When C12H8CdN2O5 (P-1) is calculated with r2SCAN+rVV10, the electron mass (at 6° from [1−1−1]) is 1.6 m_e, the electron mass (at 20° from [110]) is 4.4 m_e and the electron mass (at 21° from [101]) is 13 m_e.

We ran r2SCAN+rVV10 on C₁₆H₁₂BrN (C2) and found that its electron mass (at 28° from the normal to the ab plane) is 2.2 m_e, its electron mass (along b) is 4.3 m_e and its electron mass (along [10−1]) is 28 m_e.

When Rb₂NaUF₈ (I4̄m2) is calculated with r2SCAN+U, the electron mass (along c) is 47 m_e.

We ran r2SCAN+rVV10 on NaYPaS₄ (Imma) and found that its electron mass (along a) is 0.86 m_e, its electron mass (along b) is 1.6 m_e and its electron mass (along c) is 1.9 m_e.

We ran r2SCAN+rVV10 on RbCaCdCl₅ (C2/c) and found that its electron mass (along b) is 0.51 m_e, its electron mass (at 2° from [101]) is 0.53 m_e and its electron mass (at 3° from [10−1]) is 0.63 m_e.

We ran DFT-r2SCAN on NdAlH6 (R-3m) and found that its electron mass (in the ab plane) is 0.24 m_e and its electron mass (along c) is 0.93 m_e.

We ran r2SCAN+U on NiTh(PO₄)₂ (P3̄m1) and found that its electron mass (in the ab plane) is 14 m_e.

When Tl2BeSiTe4 (I-42m) is calculated with r2SCAN+rVV10, the electron mass (in the ab plane) is 0.44 m_e and the electron mass (along c) is 0.45 m_e.